Calculated properties

Al on Ta's site in amorphous Ta4N, mean over sites / DFT (r2SCAN) (remark: not checked against measurements; a learned potential made the glass; sites were chosen for an easy hop of the host's atom) / binding energy of the solute–V_Ta pair at neighbouring sites (positive = bound): 0.05 eV
initially bare rutile SnO2(110) surface at HF coverage of 7.0 nm⁻², reaction HF(g) → HF(surface, split or whole), in-plane supercell area: 1.29 nm2 / rev-vdW-DF2//r2SCAN+rVV10 (remark: not checked against measurements; sensitive to the slab's thickness) / mean ΔE_rxn from zero up to this coverage: -1.39 eV / incremental reaction energy, averaged from 4.7 per nm² up to this coverage: -0.59 eV
S at the Mo(110)/TaN(0001) coincidence interface with Ta-terminated WC-type TaN, A = 1.05 nm² per solute, coincidence lattice of 15:14 surface meshes, azimuthal rotation 0.4°, TaN strained by 1.4% and -0.7% / RPBE (remark: not checked against measurements; an idealized interface, with no sites tried inside the TaN) / ΔE_seg for the most stable segregation site, bulk Mo substitutional reference (negative = attractive): -0.62 eV
α-cristobalite SiO2(101) surface with 4.9 single silanol groups per nm², C atom (in C6H18HfN3; bonded to 3 H and N; one of 2 alike) of the adsorbed product of the step O-Hf(NEtMe)3* + NH3 → O-Hf(NH2)(NEtMe)2* + HNEtMe (earlier: Hf(NEtMe)4 binds at O-H and loses NEtMe as HNEtMe), adsorbed at a surface density of 0.61 × 10¹⁴ per cm² / r2SCAN ΔSCF on r2SCAN+rVV10 geometries (remark: not checked against measurements; the product may have lower forms) / carbon 1s core-electron binding-energy shift relative to C bonded to 3 H and N in gaseous Hf(NEtMe)4, averaged over 4 such atoms: -0.04 eV / initial-state C 1s binding energy shift vs. C bonded to 3 H and N in gas-phase Hf(NEtMe)4, mean of 4 such atoms: 0.30 eV / ΔEFS for C 1s relative to C bonded to 3 H and N in gaseous Hf(NEtMe)4, mean of 4 such atoms: -0.34 eV
pristine bixbyite Y2O3(111), etch step CH3F(g) → CH3 (on 1 O) + F (on 3 Y) (CH3F breaking its C-F bond), lateral cell size: 1.94 nm² / r2SCAN+rVV10 (remark: charges from the smooth valence density) / net Bader charge on the Y atom involved in the reaction at the transition state: 2.22 e / net Bader charge on the O atom involved in the reaction at the transition state: -1.30 e / net Bader charge on the C atom involved in the reaction at the transition state: 0.00 e / net Bader charge on the F atom involved in the reaction at the transition state: -0.75 e
gaseous BEtCl, name: chloro(ethyl)boron / binary-encounter-Bethe (BEB) theory on Hartree-Fock orbitals with an ωB97M-V threshold (remark: this method missed its lab check) / peak electron-impact total ionization cross section (TICS): 10.5 Å²
otherwise clean adatom-reconstructed Ge(111)-2×2 surface, reaction F* + H* → HF(g) (recombinative desorption) at an adatom and the nearest rest atom (Ge-F and Ge-H), 1.66 nm² simulation cell / transition-state theory on RPBE//r2SCAN+rVV10 (remark: r2SCAN+rVV10 missed its lab check on barriers) / base-10 logarithm of the barrier-crossing rate constant in s⁻¹ at 300 °C: 2.5 / base-10 logarithm of the barrier-crossing rate constant in s⁻¹ at 400 °C: 4.1 / base-10 logarithm of the barrier-crossing rate constant in s⁻¹ at 500 °C: 5.3
corundum (Al2O3), chlorine-germanium pair (Cl_O–Ge_Al), charge -1, spin 1/2, about C1 symmetry, nucleus: Al with 5 O at 1.80 to 1.99 Å and 1 Cl at 2.12 Å, 4.4 Å from the atom with the most spin / hybrid DFT (HSE06) (remark: the isotropic part lacks core polarization) / smallest-magnitude principal value of the ²⁷Al hyperfine tensor: 14.2 MHz / principal ²⁷Al hyperfine coupling of second-largest magnitude: 14.4 MHz / principal ²⁷Al hyperfine coupling of largest magnitude: 17.7 MHz